compound	symmetry	method	remark	incompressibility [GPa]
MgTe	R3m, rhombohedral	r²SCAN	-	38
Co<sub>3</sub>Cu<sub>2</sub>Ge	Cmmm, orthorhombic	GGA-PBEsol	-	197
CdInPTe	R3m	r²SCAN	-	52
Hg<sub>5</sub>S<sub>3</sub>SeTe	R3m, rhombohedral	Stillinger-Weber (force field)	-	58
PbWF<sub>6</sub>	Fm-3m, cubic	PET-MAD-S 1.6 (machine-learned potential)	-	51
Mg<sub>3</sub>NF<sub>3</sub>	Pm-3m, cubic	r²SCAN	-	123
Cr2NiAu3Pd2	Fmmm	SevenNet-0 (machine-learned potential)	-	147
AlGa<sub>3</sub>N<sub>2</sub>P<sub>2</sub>	P3m1, trigonal	MACE-MPA-0 (machine-learned potential)	-	83
LaGa<sub>2</sub>Sb	P4/mmm, tetragonal	HSE	-	59
Be<sub>2</sub>Ge<sub>2</sub>P<sub>3</sub>Bi	C2, monoclinic	PET-OMat-S (machine-learned potential)	-	68
ZnHg3S4	R3m	GGA-PBEsol	-	63
Mg<sub>6</sub>S<sub>2</sub>Te<sub>3</sub>Se	P1, triclinic	SevenNet-l3i5+D3(BJ) (machine-learned potential)	-	42
Sc2RhZn	P4/mmm	GGA-PBEsol	-	110
Hf<sub>4</sub>Au<sub>4</sub>InGa<sub>3</sub>	P-43m, cubic	MACE-MPA-0 (machine-learned potential)	-	113
Cr<sub>3</sub>FeAl<sub>4</sub>	P4/mmm, tetragonal	PET-OMat-S (machine-learned potential)	not the ground state	123
RbPdO6Br	P312	SevenNet-0+D3(BJ) (machine-learned potential)	-	50
AgLaF<sub>4</sub>	P4/mmm, tetragonal	GGA-PBEsol	-	75
Ti3GeTe8	P2	MACE-MPA-0 (machine-learned potential)	-	45
Nb<sub>5</sub>Mo<sub>3</sub>	Cmmm, orthorhombic	SevenNet-0 (machine-learned potential)	-	200
Cu3RhAl4	Im-3m	HSE	-	146
Al2HfO5	C2/c	GGA-PBEsol	-	207
Sn3PbGe8	Cm	r²SCAN	-	55
ordered Mg<sub>0.5</sub>Hg<sub>0.5</sub>S	Pmc2<sub>1</sub>, orthorhombic	GGA-PBEsol	-	58
CuGe<sub>2</sub>As<sub>3</sub>	Cc, monoclinic	GGA-PBEsol	-	72
SnGeSi4	I-4m2	GFN1-xTB (tight binding)	-	79
HfZr<sub>2</sub>N<sub>2</sub>	Immm, orthorhombic	PET-MAD-S 1.6 (machine-learned potential)	-	171
Zr<sub>3</sub>VN<sub>4</sub>	Pmm2, orthorhombic	GGA-PBEsol	-	271
Hf3ZrCN3	Pm-3m	GGA-PBEsol	-	279
Co<sub>8</sub>N	Fm-3m, cubic	GGA-PBEsol	-	249
Sc2AlN3	Pmmm	PET-OMat-S (machine-learned potential)	-	208
Sr2Rh3Zn	R-3m	PET-MAD-S 1.6 (machine-learned potential)	-	97
SrCaCdGa	F-43m	SevenNet-0 (machine-learned potential)	-	30